Simulation summary

| compound | symmetry | method | energy above hull [meV/atom] | cohesive energy [eV/atom] | density [g/cm³] |
|---|---|---|---|---|---|
| C7H6F2 | P21/c | r2SCAN+rVV10 | 193 | 4.99 | 1.51 |